formula & symmetry & case & functional & result \\
\hline
clinopyroxene magnesium metagermanate & C2/c, #15 & - & harmonic phonons in HSE06 (as a correction to r2SCAN's) & ⟨ω$_{ph}$⟩ (HSE06) 420 cm⁻¹; harmonic ZPVE at the HSE06 level 78.2 meV/atom; HSE06-calculated lowest vibrational frequency among modes that double the unit cell (negative for an unstable mode) 82 cm⁻¹; maximum phonon frequency (HSE06) 917 cm⁻¹; per-axis RMS thermal displacement of O atoms at 0 K from HSE06 0.0533 angstrom; average O force constant calculated with the HSE06 hybrid functional 279 N/m \\
pyrite-type nickel diselenide & Pa$\bar{3}$, #205 & - & Meep, on r2SCAN with the gap of HSE06 & 365 nm extinction ratio as a wire-grid polarizer 29.9 dB; wire-grid polarizer transmittance at 365 nm 65 % \\
LaRuGe$_2$ & P2$_1$/m, #11 & (100) slab & DFT-r2SCAN & surface energy 1.07 J/m^2 \\
DyCo2Ge2 & I4/mmm & - & DFT-r2SCAN & shear modulus μ 74 GPa; elastic modulus 186 GPa \\
SrPt$_2$As$_2$ & P2$_1$/c, #14 & - & DFT-r2SCAN & ΔH$_f$ -0.85 eV atom⁻¹ \\
Ca$_3$AlSb$_3$ & Pnma, #62 & - & r2SCAN+rVV10 & total magnetic moment per atom 0.00 μB/atom \\
ordered CdSnAs$_{1.5}$P$_{0.5}$ & C2, #5 & - & DFT-HSE06 & calculated minimum direct band gap 0.45 eV; mass density 5.40 g cm⁻³; E$_{compound}$ − E$_{competing}$ phases 2 meV/atom \\
Hf$_2$ZrSb & P4$_2$/mmc, #131 & - & DFT-r2SCAN & shear modulus μ 34 GPa; elastic modulus 94 GPa \\
CuMn2O5 & C2/c & - & r2SCAN+U & bulk elastic modulus 193 GPa \\
delta-AuSn & P63/mmc & - & DFT-r2SCAN & bandwidth of hyperbolic dispersion 0.00 eV; CIELAB chroma 3; color coordinate L* 91; redness (a*) 0.00; yellowness (b*) 3; minimum ħω_p over polarizations 6.95 eV \\
Ge$_5$Te$_6$ & R$\bar{3}$m, #166 & - & r2SCAN+D4 & volume per atom 27.6 A^3/atom \\
IrVO$_5$ & C2/c, #15 & - & r2SCAN+U & volume per atom 13.1 A^3/atom \\